formula	space group	functional	states at the Fermi level [per eV per atom]
La2EuRhPt2Pb3	Amm2	r²SCAN	0.66
Sr3Mg2Bi4	C2/m	r²SCAN+rVV10	0.17
Cr3PdS6	R-3, rhombohedral	r²SCAN	0.38
Al2Pd3Mn	P4/mmm, tetragonal	r²SCAN	0.34
NiCa2Sr	Cmcm, orthorhombic	r²SCAN+rVV10	0.54
Ni3Pr2Ge5	Ibam, orthorhombic	r²SCAN	0.30
GaMg4Ge3	Pmm2, orthorhombic	r²SCAN	0.29
PdRh2Mg3	Cmmm, orthorhombic	r²SCAN	0.38
In6Sc5Ca	Immm, orthorhombic	r²SCAN	0.53
TiV6Al2	C2/m	r²SCAN	0.53
GaPdIrSc	F-43m, cubic	r²SCAN	0.51
CdAuYb	Pnma, orthorhombic	r²SCAN	0.72
ZnScY2	P4mm, tetragonal	r²SCAN	0.88
NpSi	Pnma	r²SCAN	0.61
Sc6PdP2Se3	C2/m	r²SCAN	0.51
Zn3Cu2Ca3	Cmcm, orthorhombic	r²SCAN	0.64
Fe3S4 (iron(II,III) sulfide)	P-1, triclinic	r²SCAN	0.33
hexagonal perovskite Ru2Ba3NaO9	-	r²SCAN	0.31
ZrYCa2As4	P2/m, monoclinic	r²SCAN	0.33
LaSn3Se6	P21/m	r²SCAN+rVV10	0.28
Al7Cu2Y2La	R-3m, rhombohedral	r²SCAN	0.43
HoRh2Si2	I4/mmm	r²SCAN	0.42
KCr2O4	P2/m	r²SCAN+U	0.41
GaIrV4C2	P-6m2, hexagonal	r²SCAN	0.51